Computed values

Sc3Fe2RuSi3 (Amm2), -1.2% biaxial strain in the (001) plane
functional: PBEsol
mean atomic volume: 14.2 Å³/atom

Cd<sub>2</sub>SnGeP<sub>2</sub>Bi<sub>2</sub> (C2)
functional: TASK
computed electronic band gap: 0.00 eV

Ta<sub>2</sub>CrZn (P4/mmm)
functional: r2SCAN
electronic DOS in a window of about ±0.2 eV centered on the Fermi energy: 0.379 states/eV per atom
mean Fermi velocity ⟨v<sub>F</sub>⟩: 3.030 10⁵ m/s
shear modulus (VRH average): 74.79 GPa
VRH-averaged elastic modulus E: 199.3 GPa
elastic stiffness constant C<sub>11</sub>: 323.0 GPa
elastic stiffness constant C<sub>12</sub>: 142.1 GPa

CuRuTi<sub>2</sub> (P4/mmm)
functional: r2SCAN
E<sub>f</sub>: -0.44 eV per atom